formula, symmetry, case, theory, calculated band gap [eV], experiment
V2CGe, R3m, "(11-20) surface, 8.8 Å film", HSE12s, 0.00, "bulk V2CGe (MAX phase, P63/mmc): band gap 0 eV (a metal, no gap)"
Co5Cu7, Cmmm, -, r2SCAN meta-GGA, 0.00, -
CaZn3Ge2, C2/m, "(100) surface, 21.5 Å film", vdW-DF2, 0.00, -
La2YAg6Al6, "Fmmm, no. 69", -, TM, 0.00, -
ordered Sc0.25In0.5Ga0.25N (010) surface, "Cm, no. 8", 6.4 Å thick, r2SCAN meta-GGA, 0.30, -
HfSeTe, "F-43m, no. 216", -, HISS, 0.55, -
V6CrOs4Ru, "Imm2, no. 44", -, HSE06 hybrid DFT, 0.00, -
Ta2Ru (001) surface, "I4/mmm, no. 139", 19.3 Å thick, WC, 0.00, -